We ran r²SCAN on ScPdAg2 (Pmmn) and found that its E_f is -0.46 eV atom⁻¹. When Rb4PbNp3O12 (Im-3m) is calculated with r²SCAN, the E_f is -2.66 eV atom⁻¹. When La2PtGa3 (Pmm2) is calculated with r²SCAN, the E_f is -0.93 eV atom⁻¹. We ran r²SCAN on Sr2MnUS5 (Cmc21) and found that its E_f is -1.95 eV atom⁻¹. We ran r²SCAN on WCrMnGa (F-43m) and found that its E_f is 0.09 eV atom⁻¹. We ran r²SCAN+rVV10 on Ba2SnBiP (P21/m) and found that its E_f is -0.95 eV atom⁻¹. When Ca10Al6Si13N30 (P1) is calculated with r²SCAN, the E_f is -1.42 eV atom⁻¹. We ran r²SCAN+rVV10 on TaOBr2Cl (C2/m) and found that its E_f is -1.79 eV atom⁻¹. We ran r²SCAN+rVV10 on Ca7SeCl12 (R-3) and found that its E_f is -2.72 eV atom⁻¹. We ran r²SCAN on Mo6GeSi (Pm-3) and found that its E_f is -0.24 eV atom⁻¹. When NbRhIrGa (I-4m2) is calculated with r²SCAN, the E_f is -0.66 eV atom⁻¹. We ran r²SCAN on La2Au17 (R-3m) and found that its E_f is -0.33 eV atom⁻¹. When ThPu2I6 (R3m) is calculated with r²SCAN+rVV10, the E_f is -1.30 eV atom⁻¹. We ran r²SCAN on SrLa4Pt4 (I4/m) and found that its E_f is -1.10 eV atom⁻¹. We ran r²SCAN+rVV10 on KCuPuSeS2 (P21/m) and found that its E_f is -1.40 eV atom⁻¹. We ran r²SCAN on Pd8AgTe2 (C2/m) and found that its E_f is -0.21 eV atom⁻¹. When C7H7N5O3 (P-1) is calculated with r²SCAN+rVV10, the E_f is -0.34 eV atom⁻¹. When TiZn15 (P-6m2) is calculated with r²SCAN, the E_f is -0.03 eV atom⁻¹. When Rb3Sc(PO4)2 (P-3m1) is calculated with r²SCAN, the E_f is -2.76 eV atom⁻¹. We ran r²SCAN+rVV10 on LiSr2InI6 (R3) and found that its E_f is -1.49 eV atom⁻¹. When SrLa5Bi6 (C2/m) is calculated with r²SCAN+rVV10, the E_f is -1.23 eV atom⁻¹. Measurements on MnSO4 (Cmcm) find a formation enthalpy of -1065.3 kJ/mol (298 K). When MnSO4 (manganese sulfate) (P-1) is calculated with r²SCAN+U, the E_f is -1.76 eV atom⁻¹. We ran r²SCAN on Zr6Al2S (P21/c) and found that its E_f is -0.59 eV atom⁻¹. We ran r²SCAN+rVV10 on Rb2NaYCl6 (P21/c) and found that its E_f is -2.49 eV atom⁻¹.